Simulation summary

| compound | symmetry | case | functional | result |
|---|---|---|---|---|
| ordered Cs0.5Rb0.5O | C2/c | on the lattice of CsKO2 | evGW0@r2SCAN | calculated bandgap energy 4.22 eV |
| Pd3Ga | Pm-3m | - | PBEsol | calculated bandgap energy 0.00 eV |
| Pd8Sn3 | C2/m | - | r2SCAN | bulk modulus B0 159 GPa |
| Ca2WSeO8 | P2/c | +2.25% uniaxial strain along [100] | HSE06 | a 5.283 Å; b-axis length 11.47 Å; lattice constant c 5.155 Å; density ρ 5.007 g cm⁻³; average nearest-neighbor distance 1.837 Å; shortest O nearest-neighbour distance 1.648 Å |